Computed values

Compound, Space group, Case, Method, Result
chalcopyrite copper aluminum telluride, -, -, HSE06+D3, volume 26 Å³ per atom
"SnSe:Na ([Na] = 10^19.58 cm⁻³, growth temperature 520 °C, anion share 1)", -, -, HSE (33% exact exchange) defect energies in mass action, log10 of the free hole concentration p in cm⁻³ 19.60; log10 of the compensating charge density in cm⁻³ 15.72; supersaturation in energy terms -0.0298 eV
LiBa2Ir3, R-3m, -, DFT-PBE, formation energy per atom -0.1 eV atom⁻¹
"GaN: the GaN(10−10) surface with 2 Cl and 1 H added, structure d99123", -, -, DFT (r2SCAN), energy relative to the starting structure -0.27 eV
Cs₃Sb₂I₉ (cesium antimony iodide), P3̄m1, -, r2SCAN+rVV10, volumetric mass density 4.70 g/cm³; energy relative to competing phases -46 meV/atom; cohesive energy per atom 2.53 eV atom⁻¹
AgS2, Pnnm, -, DFT (r2SCAN), volume 20 Å³ per atom
AlLaSi, P4/nmm, (001) surface plane, DFT (r2SCAN), work function Φ 2.7 eV
Nb₂ZrB₆, P6/mmm, -, DFT (r2SCAN), formation energy per atom -0.9 eV atom⁻¹